Computed values

formula, system, method, result
"(Zn, Zr)-codoped w-GaN with Zn on 8.33% and Zr on 8.33% of cation sites", "cell and ions relaxed to zero stress, single Ga40Zn4Zr4N48 SQS cell", r2SCAN+rVV10, Ga effective coordination number 4.0; average bond length of Ga 1.948 Å; Zn effective coordination number 4.0; average bond length of Zn 2.034 Å; Zr effective coordination number 4.0; average bond length of Zr 2.058 Å
wurtzite GaN with B on 4.17% of the cation sites, "(0001) film at -3% biaxial strain, one quasi-random Ga46B2N48 cell", r2SCAN+rVV10, Ga effective coordination number 4.0; average bond length of Ga 1.912 Å; B effective coordination number 4.0; average bond length of B 1.626 Å; N effective coordination number 3.8; average bond length of N 1.887 Å